First-principles data

intermetallic TaZr2W4Al in P4/mmm; SCAN; DOS near E_F (about ±0.2 eV): 0.966 states/eV per atom
scandium aluminum oxide ScAl3O6 in Cm, biaxially strained by +3.6% in the (100) plane, cell otherwise fixed; DFT (r2SCAN); strain-induced change in total energy: 34.64 meV/atom; average of the two in-plane principal stresses (tension taken as positive): 14.33 GPa
Mn6IrPt in P-6m2; MACE-MPA-0 (machine-learned potential); Voigt–Reuss–Hill shear modulus: 95.92 GPa; E_VRH: 219.4 GPa; elastic stiffness coefficient c11: 283.9 GPa; elastic stiffness coefficient c12: 52.35 GPa; elastic stiffness coefficient c13: 0.15 GPa; elastic stiffness coefficient c33: 257.1 GPa
K2HgO2 in I4/mmm, -1% uniaxial strain along [110]; DFT (PBEsol); ε(0): 6.5
Pd; DFT (PBEsol); bulk modulus: 204 GPa; vs measured: bulk modulus = 190.9 GPa (fcc)
HfSiC2 in P63mc; DFT (PBEsol); elastic stiffness coefficient c13: 127.4 GPa; elastic stiffness coefficient c33: 267.7 GPa; elastic stiffness coefficient c44: 29.56 GPa
lanthanum mercury lead silicide La2HgPbSi2 in Imm2, ε_[100] = -0.75%, uniaxial; DFT (PBEsol); lattice parameter a: 4.345 Å; cell parameter along the b axis: 4.586 Å; c: 15.16 Å; density: 8.155 g/cm3; mean nearest-neighbour (NN) spacing: 2.794 Å; d_min(Si–first shell): 2.475 Å
Ge3Si5 in Cmm2; PET-OMat-S (machine-learned potential); atomic volume: 21.5 Å3/atom